DFT results

## NbSn$_{3}$S$_{8}$ (P-3m1)
TPSS results
density of states within about 0.4 eV of the Fermi level: 0.293 states/eV per atom

## C14 ZrAl2 (P63/mmc)
PBEsol results
density of states within about 0.4 eV of the Fermi level: 0.381 states/eV per atom

## TaNb3Ru6 (Amm2)
r2SCAN results
density of states within about 0.4 eV of the Fermi level: 0.634 states/eV per atom
highest zone-centre vibration of the computed cell: 260.9 cm⁻¹
energy of mixing from Ta2Ru3 and Nb2Ru3 in the I4/mmm structure: 0.013 meV/atom

## ScCuRhSi$_{2}$ (F222)
LDA results
density of states within about 0.4 eV of the Fermi level: 0.579 states/eV per atom

## Ti$_{2}$NbAlC$_{2}$ (P3m1)
r2SCAN results
density of states within about 0.4 eV of the Fermi level: 0.315 states/eV per atom

## Hf$_{2}$TiTe$_{3}$H$_{6}$ (Cm)
LDA results
density of states within about 0.4 eV of the Fermi level: 0.216 states/eV per atom

## Pb$_{3}$C$_{2}$Ge (Cm)
rev-vdW-DF2 results
density of states within about 0.4 eV of the Fermi level: 0.184 states/eV per atom

## Co$_{5}$NiPt$_{3}$ (P31m)
r2SCAN+rVV10 results
density of states within about 0.4 eV of the Fermi level: 0.856 states/eV per atom
spin polarisation near the Fermi level: -65.18 %
largest spin moment on one atom: 2.061 μB
energy of mixing from Ni2Pt and Co2Pt in the P-3m1 structure: -6.816 meV/atom

## Mg$_{4}$Pt$_{3}$AuAlGa (P1)
r2SCAN results
density of states within about 0.4 eV of the Fermi level: 0.297 states/eV per atom
highest zone-centre vibration of the computed cell: 409.1 cm⁻¹
energy of mixing from Mg4Pt3AuGa2 and Mg4Pt3AuAl2 in the C2 structure: -0.749 meV/atom

## AgBiS (Pnma), on the lattice of AgSbS
r2SCAN results
density of states within about 0.4 eV of the Fermi level: 0.072 states/eV per atom

## NbMoPt$_{6}$Zn$_{4}$ (I4/mmm)
r2SCAN-L results
density of states within about 0.4 eV of the Fermi level: 0.437 states/eV per atom

## In$_{4}$NSb$_{2}$As (Pm)
HSE06 results
density of states within about 0.4 eV of the Fermi level: 0.076 states/eV per atom
highest zone-centre vibration of the computed cell: 489.6 cm⁻¹
energy of mixing from In4NSb3 and In4NAs3 in the Pmm2 structure: 0.871 meV/atom